Computed values

compound  symmetry  case  theory  remark  result
tetragonal Mo5Ta3  I4/mmm  (100) surface plane, 11.2 Å film  PBEsol  -  theoretical band gap 0.00 eV
trigonal Al2C  P-3m1  Pb(Al), 1 in 18  r²SCAN+rVV10  -  substitution energy 2.87 eV
hexagonal ordered Sn0.5Ge0.25Si0.25  P6_3mc  V(Sn)^{0} (next to 1 Ge and 3 Sn), 32-atom cell  LDA  -  density of states within about 0.4 eV of the Fermi level 0.284 states/eV per atom
tetragonal F6KPdRb2  I4/m  -  HSE03  -  density of states within about 0.4 eV of the Fermi level 0.279 states/eV per atom
SrCa3Al4O10  P1  -  HSE06  -  volume 11.6 Å³/atom
In3SbTe6  P21/m  I substituting for Te (site 1 of 6), 1 in 24  SCAN+rVV10  doubtful: it includes the strain energy of another functional's geometry  substitution energy -0.04 eV
rhombohedral Ir3Mg2Ta2  R-3m  Pt(Ir) (11-fold site), 1 in 12  rev-vdW-DF2  -  density of states within about 0.4 eV of the Fermi level 0.396 states/eV per atom
NiAs-type NbS  P63/mmc  (10-10) surface, 16.9 Å film  LDA  -  work function 4.45 eV
monoclinic Be2La2O5  C2/c  -  r²SCAN  -  theoretical widest gap near the Fermi level 4.446 eV; theoretical gap between filled and empty levels 4.446 eV
SrScAgTe3  P21/m  Mg substituting for Ag, 1 in 4  r²SCAN+D3(BJ)  -  substitution energy -0.51 eV
MgLa2Al  P4/mmm  Si substituting for Al, 1 in 8  HSE06  -  density of states within about 0.4 eV of the Fermi level 0.630 states/eV per atom
M'-type O4TaY  -  In(Ta), 1 in 4  WC  doubtful: it includes the strain energy of another functional's geometry  substitution energy 9.34 eV